Simulation summary

PtPdSi2 (Pmn21), Ga substituting for Si (site 2 of 2), 6.25% Ga by RPBE -> density of states within about 0.4 eV of the Fermi energy 0.248 states/eV per atom
(110)-oriented cubic Au surface (Im-3m), 7.0-Å-thick slab by PW91 -> work function 5.1 eV [observed: Au (fcc, Fm-3m): work function 5.2 eV (single crystal, (110) face)]
Hf2SSe2Te, 2D sheet by r2SCAN+rVV10 -> VBM depth below vacuum 5.3 eV
(11-20)-oriented hexagonal VMoN2 surface (P63/mmc), 4.2-Å-thick slab by r2SCAN meta-GGA -> specific surface energy 2.8 J m⁻²
CdMnTe2 (P-3m1), (11-20) surface, 8.5 Å film by GGA-PBE -> electron affinity (EA) 4.8 eV
(11-20)-oriented rhombohedral TaNbFe4Al2 surface (R-3m), 4.2-Å-thick slab by GGA-PBEsol (remark: doubtful: it includes the strain energy of another functional's geometry) -> specific surface energy 2.8 J m⁻²
Al2AsP (P3m1), (11-20) surface, 11.9 Å film by MACE-MPA-0 (machine-learned potential) -> specific surface energy 0.6 J m⁻²
(010)-oriented orthorhombic ordered PbS0.8Se0.2 surface (Immm), 8.9-Å-thick slab by DFT-LDA (remark: doubtful: it includes the strain energy of another functional's geometry) -> specific surface energy 0.4 J m⁻²